DFT results

Formula & System & Method & Remark & Result \\
\hline
elementary step CH$_3$CC* + * → CH$_2$CC* + H* on TaSi$_2$(10-12) with Si termination & - & harmonic transition-state theory on RPBE//rev-vdW-DF2 & - & log10(k$_1$/s⁻¹), forward step, T = 200 °C -1.9; log10(k$_1$/s⁻¹), forward step, T = 300 °C 0.7; log10(k$_1$/s⁻¹), forward step, T = 400 °C 2.5; log10(k$_{rev}$/s⁻¹) at 300 °C, per site at unit coverages 6.9 \\
Ta–ligand bond scission in Ta(CH$_3$CH(CH$_2$)CH$_3$)I4* giving TaI$_4$* + CH$_3$CH(CH$_2$)CH$_3$* over Al-terminated Al$_3$Ta(110) & - & harmonic transition-state theory on RPBE//rev-vdW-DF2 & - & log10(k$_1$/s⁻¹), forward step, T = 200 °C 11.5; log10(k$_1$/s⁻¹), forward step, T = 300 °C 11.7; log10(k$_1$/s⁻¹), forward step, T = 400 °C 11.9; log10(k$_{rev}$/s⁻¹) at 300 °C, per site at unit coverages -1.7 \\
the reaction MoO2NBr* → MoO2N* + Br* on Mo/N-terminated β-Mo2N(001) & - & harmonic transition-state theory on rev-vdW-DF2 & this method missed its lab check on barriers & log10(k$_1$/s⁻¹), forward step, T = 200 °C 12.3; log10(k$_1$/s⁻¹), forward step, T = 300 °C 12.4; log10(k$_1$/s⁻¹), forward step, T = 400 °C 12.4; log10(k$_{rev}$/s⁻¹) at 300 °C, per site at unit coverages 8.4 \\
CH$_3$NC(CH$_3$)O(a) → CH$_3$C(O)NCH$_2$(a) + H(a) on the Rh(111) facet & - & harmonic transition-state theory on rev-vdW-DF2 & this method missed its lab check on barriers & log10(k$_1$/s⁻¹), forward step, T = 200 °C 7.0; log10(k$_1$/s⁻¹), forward step, T = 300 °C 7.9; log10(k$_1$/s⁻¹), forward step, T = 400 °C 8.6; log10(k$_{rev}$/s⁻¹) at 300 °C, per site at unit coverages 6.1 \\
reaction Ru(EtCp)(dmpd)* → Ru(CH3C(CH2)CC(CH2)CH3)(EtCp)* + H* on Ru(10-11) & dmpd: 2,4-dimethylpentadienyl & harmonic transition-state theory on r2SCAN+rVV10//rev-vdW-DF2 & the same calculation in rev-vdW-DF2 missed its lab check on barriers & log10(k$_1$/s⁻¹), forward step, T = 200 °C 6.0; log10(k$_1$/s⁻¹), forward step, T = 300 °C 7.5; log10(k$_1$/s⁻¹), forward step, T = 400 °C 8.5; log10(k$_{rev}$/s⁻¹) at 300 °C, per site at unit coverages -23.0; log10 of the reactive sticking probability at 300 °C 0.0 \\
reaction Ta((CH3)3CN)* → Ta(CH3C(CH2)(CH3)N)* + H* on N-terminated ε-TaN(10-11) & - & harmonic transition-state theory on rev-vdW-DF2 & this method missed its lab check on barriers & log10(k$_1$/s⁻¹), forward step, T = 200 °C 10.5; log10(k$_1$/s⁻¹), forward step, T = 300 °C 10.9; log10(k$_1$/s⁻¹), forward step, T = 400 °C 11.1; log10(k$_{rev}$/s⁻¹) at 300 °C, per site at unit coverages 1.9 \\
CHCC* → CH* + C2* over Ni-terminated δ-Ni$_2$Si (100) (b < a < c) & - & harmonic transition-state theory on r2SCAN+rVV10//rev-vdW-DF2 & the same calculation in rev-vdW-DF2 missed its lab check on barriers & log10(k$_1$/s⁻¹), forward step, T = 200 °C -2.5; log10(k$_1$/s⁻¹), forward step, T = 300 °C 0.2; log10(k$_1$/s⁻¹), forward step, T = 400 °C 2.1; log10(k$_{rev}$/s⁻¹) at 300 °C, per site at unit coverages 4.1 \\
the reaction CH3CCHCCH2* → CH3CCHCCH* + H* on Ni/Si-terminated NiSi(111) & - & harmonic transition-state theory on rev-vdW-DF2 & this method missed its lab check on barriers & log10(k$_1$/s⁻¹), forward step, T = 200 °C 4.3; log10(k$_1$/s⁻¹), forward step, T = 300 °C 6.0; log10(k$_1$/s⁻¹), forward step, T = 400 °C 7.1; log10(k$_{rev}$/s⁻¹) at 300 °C, per site at unit coverages 3.1 \\
the reaction IrH(CO)2* → IrH(CO)* + CO* on Ir(111) & - & harmonic transition-state theory on RPBE//rev-vdW-DF2 & - & log10(k$_1$/s⁻¹), forward step, T = 200 °C 9.0; log10(k$_1$/s⁻¹), forward step, T = 300 °C 9.6; log10(k$_1$/s⁻¹), forward step, T = 400 °C 10.1; log10(k$_{rev}$/s⁻¹) at 300 °C, per site at unit coverages 9.1 \\
surface reaction CH$_2$OH(a) → CH$_2$(a) + OH(a) over Al-terminated TiAl(110) (γ phase) & - & harmonic transition-state theory on rev-vdW-DF2 & this method missed its lab check on barriers & log10(k$_1$/s⁻¹), forward step, T = 200 °C 8.8; log10(k$_1$/s⁻¹), forward step, T = 300 °C 9.5; log10(k$_1$/s⁻¹), forward step, T = 400 °C 10.0; log10(k$_{rev}$/s⁻¹) at 300 °C, per site at unit coverages -7.4 \\
the reaction MoCp(CO)2(NO)* → Mo(cyclo[CCHCHCHCH])(CO)2(NO)* + H* on Mo(110) precovered with 11.4 H per nm² & 1.75 nm² cell & harmonic transition-state theory on r2SCAN+rVV10//rev-vdW-DF2 & the same calculation in rev-vdW-DF2 missed its lab check on clean surfaces' barriers; an adsorbed state may be short-lived; the barrier may be too high, as the path starts above the reactants' lowest state; may be too fast, as any rise to the separated fragments isn't counted & log10(k$_1$/s⁻¹), forward step, T = 200 °C -6.6; log10(k$_1$/s⁻¹), forward step, T = 300 °C -3.1; log10(k$_1$/s⁻¹), forward step, T = 400 °C -0.6 \\
the reaction TiBr4* + SiI3* → TiBr3* + SiBrI3* on Si-terminated TiSi(210) (axes b < c < a) & - & harmonic transition-state theory on rev-vdW-DF2 & this method missed its lab check on barriers; an adsorbate has partly split; close to its periodic image, so may depend on the cell's size; a lower path, on which other bonds change too, may exist; a much lower path may exist; no saddle was found on the path & 200 °C forward rate constant per site at unit coverages, log10(k/s⁻¹) -5.1; 300 °C forward rate constant per site at unit coverages, log10(k/s⁻¹) -1.8; 400 °C forward rate constant per site at unit coverages, log10(k/s⁻¹) 0.5; log10(k$_{rev}$/s⁻¹) at 300 °C, per site at unit coverages 1.6 \\
reaction SiHI2* → SiHI* + I* on Si-terminated ZrSi2(021) (axes c < a < b) & - & harmonic transition-state theory on r2SCAN+rVV10//rev-vdW-DF2 & the same calculation in rev-vdW-DF2 missed its lab check on barriers & log10(k$_1$/s⁻¹), forward step, T = 200 °C 12.0; log10(k$_1$/s⁻¹), forward step, T = 300 °C 12.1; log10(k$_1$/s⁻¹), forward step, T = 400 °C 12.2; log10(k$_{rev}$/s⁻¹) at 300 °C, per site at unit coverages 3.1 \\
formation of Pt(CH$_2$CHCH$_2$)* and CH$_3$CHCH$_2$* from Pt(CH$_2$CHCH$_2$)$_2$* and H* on the Si-terminated (011) facet of PtSi (unit cell with b < a < c) & - & harmonic transition-state theory on r2SCAN+rVV10//rev-vdW-DF2 & the same calculation in rev-vdW-DF2 missed its lab check on barriers; the saddle is only one stage's, and another may be higher; DFT didn't follow the whole path & 200 °C forward rate constant per site at unit coverages, log10(k/s⁻¹) -8.1; 300 °C forward rate constant per site at unit coverages, log10(k/s⁻¹) -4.5; 400 °C forward rate constant per site at unit coverages, log10(k/s⁻¹) -1.9; log10(k$_{rev}$/s⁻¹) at 300 °C, per site at unit coverages -4.6 \\
Ni(CH$_3$C(O)CHC(CH$_2$)O)(acac) dissociation to Ni(acac) + CH$_3$C(O)CHC(CH$_2$)O (all species adsorbed on Ni(111)) & acac: acetylacetonate & harmonic transition-state theory on RPBE//rev-vdW-DF2 & - & log10(k$_1$/s⁻¹), forward step, T = 200 °C 6.8; log10(k$_1$/s⁻¹), forward step, T = 300 °C 8.0; log10(k$_1$/s⁻¹), forward step, T = 400 °C 8.8; log10(k$_{rev}$/s⁻¹) at 300 °C, per site at unit coverages 1.9 \\
step NH$_2$* + O* → NH* + OH* on RuAl(100) with Al termination & - & harmonic transition-state theory on RPBE//rev-vdW-DF2 & a lower minimum lies just before the saddle & 200 °C forward rate constant per site at unit coverages, log10(k/s⁻¹) 5.3; 300 °C forward rate constant per site at unit coverages, log10(k/s⁻¹) 6.7; 400 °C forward rate constant per site at unit coverages, log10(k/s⁻¹) 7.7 \\